Task: estimate the binary-encounter-Bethe (BEB) theory on G0W0 levels//ωB97X-D3(BJ) result for gaseous Ir(C5Me5)(C2H4)2 (name: bis(ethylene)(pentamethylcyclopentadienyl)iridium) (remark: not checked against measurements).
Answer: peak electron-impact TICS 47.9 Å² and electron energy E_max at peak ionization cross section 70 eV

Q: What does LAK on r2SCAN geometries give for a Ga atom (bonded to 4 O; 2.82 Å from the defect) at interstitial H (charge +1; as a hydroxyl; nearest metals In at 2.5 Å, In at 2.6 Å, In at 2.7 Å, Ga at 2.8 Å and Ga at 2.8 Å) in amorphous In-Ga-O with In:Ga = 1:1 (remark: such values missed their lab check; a learned potential made the glass; includes a lasting rearrangement of the glass)?
A: The gallium-71 quadrupolar coupling C_Q is 15.6 MHz.

Q: What does rev-vdW-DF2 give for an ordered monolayer of the alkyne C8H6 (R-C≡CH → RCC* + ½ H2, R = phenyl) on bare Ag(111) (3.97 molecules per nm², 2 per cell) (remark: this kind of calculation missed its lab check; such tilts were far too large)?
A: The mean tilt angle θ of the tails relative to the surface normal is 39.5 deg.

Q: What does r2SCAN+rVV10 give for the reaction Si-O + CH3OH → Si-OCH3 + H-O of one molecule with one Si-O bond in glassy HfSiO4 (at one 1.62 Å bond picked for a low transition state, with the attacked Si bonded to 4 O, and the leaving O to 1 Si and 2 Hf at angles of 93° and 171° to the bond, with the molecule beside it, before it reacts) (remark: a learned potential made the glass; other bonds change too)?
A: The separation between the Si under attack and the departing O is 1.61 Å, the interatomic distance from the attacked Si center to the O of the reacting molecule is 2.95 Å, the O(molecule)–H(transferred) distance is 0.98 Å and the internuclear distance r from the migrating H to the leaving-group O is 2.78 Å.

Q: What does HSE06-D3(BJ)//r2SCAN+rVV10 with a ωB97M-V cluster correction give for the etch step (*Ge)2(*GeH)Ge(OCH3) + HF(g) → (*Ge)2GeF(OCH3) + *GeH2 (HF breaking the Ge-Ge dimer bond) on Ge(100)-(2×1), with one H on each dimer atom (1.28 nm² cell) (remark: not checked against measurements)?
A: The adsorption energy of the pre-reaction complex (negative if exothermic) is -0.54 eV and the ΔE (separated reactants → product) is -0.61 eV.

Task: estimate the HSE06//r2SCAN+rVV10 result for GaN(0001) (0.75 ML NH2 and 0.25 ML NH3 filling the Ga top sites) + 3.8 HCl adsorbed per nm² (surface area of 1.05 nm² per cell) (remark: a rebuilt layer, which a real surface needn't reach; the polar slab has an unscreened field).
Answer: valence band maximum of the slab's upper half relative to vacuum -6.94 eV and conduction band minimum of the slab's upper half relative to vacuum -2.92 eV

Task: estimate the DFT (r2SCAN) result for lithium-doped cubic rocksalt ZnO (4.17% of cation sites) with a compensating oxygen deficiency of 2.08% of the O sites (zero pressure, one Zn46Li2O47 SQS) (remark: not checked against measurements).
Answer: lattice parameter a 4.262 Å

Task: estimate the PBEsol on rescaled r2SCAN geometries result for migration of the helium interstitial in ScAl (Pm-3m) (remark: not checked against measurements).
Answer: activation barrier for 3D migration neglecting zero-point vibrational energy 0.38 eV and Em for 3D diffusion (incl. r2SCAN ZPE) 0.36 eV

Q: What does PBEsol on HSE06 geometries give for zirconium-site aluminum neighboring hafnium-site tungsten in ordered Hf0.5Zr0.5O2 (Pc) (polar orthorhombic phase, Hf and Zr in alternate (001) planes, charge +2, spin 1/2, about C1 symmetry, nucleus: Zr with 7 O at 2.05 to 2.53 Å, 2.53 Å from the atom with the most spin)?
A: The CQ(⁹¹Zr) is -35.1 MHz and the Voronoi spin population of the atom is -0.003 electrons.

Q: What does rev-vdW-DF2 give for an ordered monolayer of the thiol C11H25NS (R-SH → RS* + ½ H2, R = 11-aminoundecyl) on (111) face of bare iridium (packing density 3.93 molecules/nm², 1 per supercell) (remark: this kind of calculation missed its lab check; such tilts were far too large)?
A: The chain tilt angle from the surface normal is 47 deg.

Task: estimate the r2SCAN on HSE06 geometries result for Pt on C's site in C (Fd-3m) (charge -2, spin 1, about C3v symmetry, nucleus: C with 4 C at 1.54 to 1.56 Å, 2.98 Å from the atom with the most spin, mean of 3 alike) (remark: the ground state is unsure).
Answer: Voronoi spin population of the atom 0.018 electrons

Task: estimate the PBE0-D3(BJ)/SMD//B3LYP-D4 result for aqueous-phase scission of the aluminum–oxygen bond in AlCl2(H2O)-OAl(OH)2(H2O) (a molecular model for Al2O3) by HCl (3 extra explicit H2O, [preassociated etchant] = 1 M, via initial coordination of the entering group to the metal) (remark: this method missed its lab check; the change with temperature is unreliable; the metal has fewer neighbors than in many solids, so may react far more easily than its film; the metal may hold too few waters; ωB97M-V's barriers on metals are below measured ones; forms with a further bridge, which can be much lower, were left out).
Answer: base-10 logarithm of the per-bond Eyring rate in s⁻¹ at 80 °C and a pre-associated etchant concentration of 1 mol L⁻¹ 2.8